Simulation summary

1. MnFe2Sn3 (001) in Cmmm: r2SCAN electron work function 4.66 eV
2. Hf3Ge (001) in I-4: r2SCAN electron work function 4.02 eV